Compound	Symmetry	System	Theory	Remark	Result
bilayer of α-In2Se3-type In2S3 (fourfold side down) midway between AbBcA BcCaB and AbBcA CaAbC stacking	-	stacking written from the bottom layer up, anion sites capitalized	HSE06-D3(BJ) on r2SCAN+rVV10 geometries	not checked against measurements; a layer's own planes slip at some shifts, so it may keep its form only by symmetry; sensitive to the layer spacing, which this method didn't relax	energy relative to AbBcA BcCaB stacking 29.99 meV per unit cell
non-crystalline InGaZnO4	-	Zn atom (bonded to 5 O at 1.90 to 2.43 Å), defect-free, melt-quenched sample 3	r2SCAN with semicore states	such values missed their lab check; a learned potential made the glass; the sign means little, as η is near 1	⁶⁷Zn C_Q 42.6 MHz
GaAu2	Cmc21, No. 36	crystal structure from r2SCAN, cell edges a, c, b in order of increasing length	LAK + Boltzmann transport with a constant mean free path	the same calculation in r2SCAN missed its lab check	weak-field ordinary Hall coefficient at 295 K with the magnetic field along the a axis -2.66 ×10⁻¹⁰ m³/C; ordinary R_H (B ∥ b, B → 0, 295 K) 5.02 ×10⁻¹⁰ m³/C; initial slope dρ_H/dB of the ordinary Hall resistivity at 295 K for B ∥ c (negative if electron-like) 7.67 ×10⁻¹⁰ m³/C; orientationally averaged weak-field ordinary Hall coefficient at 295 K 3.34 ×10⁻¹⁰ m³/C
amorphous Al2O3 with 7.2 OH per nm²	-	reaction O-H* + MoCl5 → O-MoCl4* + HCl at a full inhibitor layer of butyl(dimethylamino)dimethylsilane (bound by SiMe2(nBu)(NMe2) + H* → SiC6H15* + C2H7N; 2.7 per nm²), less one molecule per cell,, 1.11 nm² cell, gas at 10 Pa	transition-state theory on r2SCAN+rVV10	not checked against measurements; an unconfirmed saddle; one patch of a glass that a learned potential made; the reference layer relaxed to a lower form; the separated products may be too high; the slab has a lower form; with estimated vibrations	log10 of the net turnover frequency in s⁻¹ at 250 °C, neglecting competing reactions -0.1; log10 of the net turnover frequency in s⁻¹ at 400 °C, neglecting competing reactions -0.4; log10 of the net turnover frequency in s⁻¹ at 550 °C, neglecting competing reactions -0.6
MoF5 (molybdenum(V) fluoride)	C2/m, No. 12	-	rev-vdW-DF2	not checked against measurements; has imaginary modes; open d shells are described poorly without a U	Δ_fH at T = 298 K, harmonic, referenced to Mo(s) + F2(g) at p(F2) = 1 bar -2.515 eV/atom
gaseous SnF4(OH2)	-	name: aquatetrafluorotin	ωB97X-D3(BJ)	-	Hirshfeld charge on Sn 0.86 e; charge on each fluorine atom by Hirshfeld partitioning -0.28 e; Hirshfeld charge on the aqua ligand 0.25 e
non-crystalline SiOCN with 11 atom % H (represented by Si40O40N18C10H14)	-	reaction Si-N + NH3 → Si-NH2 + H-N of one molecule with one Si-N bond, one representative 1.77 Å bond, attacked Si coordinated by 1 O and 3 N, leaving N by 3 Si at 119° and 122° to that bond	r2SCAN+rVV10	this method missed its lab check on reaction energies; the glass is a bond-switching model	ΔE_r with respect to the isolated gas molecule and the empty glass host (exothermic if < 0) 1.20 eV
gas-phase reaction Sn(SiH3)Cl3 → Sn(SiH3)Cl2 + Cl	-	-	a collision-limit estimate on ωB97M(2)//PBE0-D3(BJ)	not checked against measurements	upper bound on log10(k∞/s⁻¹) at 200 °C -22.7; upper bound on log10(k∞/s⁻¹) at 300 °C -15.7; upper bound on log10(k∞/s⁻¹) at 400 °C -10.8
the gas-phase reaction Be(OEt)2 → Be(OH)(OEt) + C2H4	-	-	PBE0-D3(BJ)	not checked against measurements	ΔrH(298 K) 64.7 kJ/mol; ΔS of reaction at T = 298 K and p = 1 bar 161 J/(mol K)
unsupported 5-cation-layer Hf0.5Zr0.5O2 (111) slab cleaved from the monoclinic P21/c phase	-	alternating planes of hafnium and zirconium, subjected to a biaxial strain of +3%, pristine surfaces	one-shot HSE06 on r2SCAN+rVV10 orbitals and geometries	not checked against measurements	γ_surf (mean of both faces, relative to the equally strained crystal) 1.39 J/m^2; ΔE vs. unstrained bulk m-phase (P21/c) 505.7 meV per cation; energy of the corresponding bulk at the same strain with respect to unstrained monoclinic (P21/c) bulk 53.6 meV per cation
3C-SiC	F-43m	W on C's site	DD-RSH-CAM	-	free-to-bound emission linewidth at 300 K (hole capture in charge state +1) 0.39 eV
gas-phase dissociative ionization e⁻ + AlMe2F → AlMe2 + F⁺ + 2 e⁻	-	-	CCSD(T)//ωB97X-D3(BJ)	not checked against measurements	reaction threshold energy from thermochemistry at 0 K 24.29 eV
acetic acid adsorbed on hydroxylated monoclinic ZrO2(-111), with 4.5 bridging OH per nm²	-	coverage 0.75 per nm², intact	r2SCAN+rVV10	at best metastable, as a reacted form is lower in r2SCAN+rVV10; a bond of the surface opens	shortest interfacial O-Zr bond, adsorbate O to substrate Zr 2.22 Å; shortest hydrogen-to-acceptor distance, O-H···O, with the H from the adsorbate 1.35 Å; largest change in O-H bond length on adsorption 0.129 Å; largest change in C-O bond length on adsorption -0.072 Å; largest change in C-H bond length on adsorption 0.002 Å
ZrB2 (zirconium boride)	P6/mmm, No. 191	hydrogen trapped by the boron vacancy	r2SCAN+rVV10 on rescaled r2SCAN geometries	not checked against measurements	common logarithm of the vacancy content per matrix atom that puts half of the H in H–vacancy complexes at 100 °C -27.0; common logarithm of the vacancy content per matrix atom that puts half of the H in H–vacancy complexes at 400 °C -15.3; common logarithm of the vacancy content per matrix atom that puts half of the H in H–vacancy complexes at 800 °C -10.0
gas-phase reaction CH3CH2CH2N(CH3)CH3 → HN(CH3)2 + CH3CHCH2	-	-	ωB97M-V//PBE0-D3(BJ)	not checked against measurements	heat of reaction, ΔH, at 298 K 75.9 kJ/mol
gas-phase reaction AsH2I → AsH2 + I	-	-	CCSD(T)//PBE0-D3(BJ)	-	bond dissociation energy at 298 K (as an enthalpy) 196.0 kJ/mol
reactant complex of the gas-phase oxidative addition Rh(C2H4)Cp + H2O → RhH(C2H4)Cp(OH)	-	singlet spin state	ωB97M-V//ωB97X-D3(BJ)	not checked against measurements	relative enthalpy at 298 K (vs. separated reactants) -61.5 kJ/mol
gas-phase dissociative ionization e⁻ + ZnMe(nBu) → Zn(nBu) + CH3⁺ + 2 e⁻	-	-	r2SCAN-D4//ωB97X-D3(BJ)	not checked against measurements	reaction threshold energy from thermochemistry at 0 K 13.04 eV
Mo(CO)6 adsorbed on the clean C54 TiSi2(001) surface	-	0.64 intact molecules per nm²	rev-vdW-DF2	may include a relaxation of the slab itself; the thin slab distorts; the surface is metastable, as it has a lower form; at best metastable, as a reacted form is lower in r2SCAN+rVV10	shortest interfacial C-Ti bond, adsorbate C to substrate Ti 2.13 Å
Ba/Ta co-doped tetragonal ZrO2 (P42/nmc) with 3.12% Ba and 6.25% Ta on the cation sites	-	fully relaxed Zr29Ta2BaO64 supercell, one special quasi-random structure	r2SCAN+rVV10	-	effective number of nearest neighbors of Ta 5.2; mean bond length around Ta 1.968 Å; effective number of nearest neighbors of Zr 6.5; mean bond length around Zr 2.148 Å; effective number of nearest neighbors of Ba 7.9; mean bond length around Ba 2.528 Å
Sn at the Σ5 symmetric tilt grain boundary on the (210) plane with [001] tilt axis in fcc Ir	-	solute at the most compressed Ir site of the GB, 1 atom per 0.83 nm²	r2SCAN	this method missed its lab check	ΔE_seg (bulk Ir substitutional reference, negative = exothermic segregation) -0.01 eV
Ge (germanium)	Fd-3m, No. 227	pure shear stress on the (111) plane in the [-1-12] direction	r2SCAN	past the first instability in r2SCAN	ε_⊥ (normal to the slip plane) at shear strain γ = 24.5% 2.3 %; ε_⊥ (normal to the slip plane) at shear strain γ = 26.2% 2.4 %; ε_⊥ (normal to the slip plane) at shear strain γ = 28% 2.5 %
amorphous Ga-Zn-O with Ga:Zn = 5:1	-	Ga atom (bonded to 4 O and 1 H; to 4 O without the defect; 2.04 Å from the defect) at interstitial H (charge -1; as H on metal; nearest metals Ga at 1.5 Å, Ga at 2.0 Å, Ga at 3.2 Å, Zn at 3.3 Å and Ga at 3.6 Å)	LAK on r2SCAN geometries	such values missed their lab check; a learned potential made the glass; usually not the lowest form at this charge; includes a lasting rearrangement of the glass	nuclear quadrupole coupling constant C_Q of ⁷¹Ga -19.7 MHz
clean Mo(110) surface	-	surface Mo atom (bonded to 10 Mo, and to 2 C and Mo of the adsorbate; 0.1 Å above the adsorbate-free surface's top heavy atom) beside the adsorbed product of the step Mo(CO)6 → Mo(CO)5* + CO*, θ = 0.89 nm⁻²	RPBE ΔSCF on r2SCAN+rVV10 geometries	its lab check passed, but had no case like this; the product may have lower forms	Mo 3d5/2 BE (vs. E_F, one-point calibration to experiment) 227.85 eV; Mo 3d5/2 binding energy shift relative to the substrate peak -0.04 eV
gaseous WHCl4⁻	-	triplet, anion of: tetrachlorohydridotungsten	r2SCAN-D4//ωB97X-D3(BJ)	the singlet is spin-contaminated, so the true gap is probably about twice this	singlet–triplet splitting ΔE_ST (singlet minus triplet, no ZPE) 0.33 eV
amorphous Al2O3 capacitor with W(110) electrodes and 6.2 excess O atoms per nm²	-	model's 2 W atoms bonded to six W and three O in the electrode in a stack	PBEsol on r2SCAN geometries	atoms' shifts narrowly missed their lab check; one small model of the interface; the stack has a lower, rebuilt form	avg. W 4f ΔBE (initial state, vs. electrode-interior avg.) 0.70 eV; min. initial-state W 4f BE shift vs. the mean BE inside the electrode 0.65 eV; maximum initial-state W 4f core-level shift relative to the mean line inside the electrode 0.76 eV
monoclinic hafnium dioxide	-	nitrogen substitutional on oxygen (NO), 3-fold Hf-coordinated O site, mean distance 2.08 Å, total magnetic moment 1 μB for q = +2 and 0 μB for q = +1, metastable configuration for q = +2	HISS	one charge is never the lowest (negative U); such values missed their lab check	vertical photoluminescence energy for electron capture at charge +2 2.94 eV; vertical defect-to-conduction-band transition energy, initial charge +1 5.90 eV
the aqueous conversion of [Ru(C2HO4)(H2O)5]²⁺ (octahedral, doublet, ligand bound by 1 carboxyl O, protonated at carboxyl O) to [Ru(C2HO4)(H2O)4]²⁺ (octahedral, doublet, ligand bound by 2 carboxyl O, protonated at carboxyl O)	-	balanced by liquid water; ligand, in any protonation state: oxalate	ωB97M-V/SMD//B3LYP-D4 with 12 explicit outer waters and a learned potential's vibrations	not checked against measurements; unsure by about 10 kJ/mol; a structure keeps a stray imaginary mode	standard Gibbs energy difference (products − reactants) at 25 °C 24.0 kJ/mol
(0001)-oriented graphite	-	one impact of a neutral 14 eV Ar atom, incidence angle 60° from the surface normal, impact parameters 1.80 and 0.95 Å to two top-layer C atoms, slab at 0 K, depth measured from the topmost host atom, positive inward	r2SCAN molecular dynamics	one trajectory, not a mean	instantaneous depth of the bombarding particle 1.3 fs into the trajectory -3.42 Å; instantaneous depth of the bombarding particle 9.2 fs into the trajectory -3.10 Å; instantaneous depth of the bombarding particle 17.1 fs into the trajectory -2.77 Å; instantaneous depth of the bombarding particle 25.1 fs into the trajectory -2.46 Å; instantaneous depth of the bombarding particle 33.4 fs into the trajectory -2.19 Å; instantaneous depth of the bombarding particle 42 fs into the trajectory -1.99 Å
absorbed moisture (a single H2O, molecular or as two -OH groups) in amorphous indium-gallium-zinc oxide with a metal atom ratio of 1:1:2	-	mean over sites beside voids, Fermi level at the conduction band minimum, against water vapour	HSE06	a learned potential made the glass; not checked against measurements, and a related check on crystals missed; without dispersion	formation energy (charge 0, as two hydroxyls) -1.02 eV; formation energy (charge 0, as a whole molecule) -0.45 eV
gas-phase dissociative attachment (e + Si2HCl5 → SiHCl2⁻ + SiCl3)	-	parent molecule: pentachlorodisilane	ωB97M-V//ωB97X-D3(BJ)	not checked against measurements	reaction threshold energy from thermochemistry at 0 K 0.89 eV
aqueous conversion of [Sn(C2O4)(H2O)2] (distorted seesaw, singlet, ligand bound by 2 carboxyl O) to [Sn(C2O4)(H2O)3] (square pyramidal, singlet, ligand bound by 2 carboxyl O)	-	balanced by liquid water; ligand, in any protonation state: oxalate	PBE0-D3(BJ)/SMD//B3LYP-D4 with no outer waters	not checked against measurements	standard Gibbs energy difference (products − reactants) at 25 °C 8.4 kJ/mol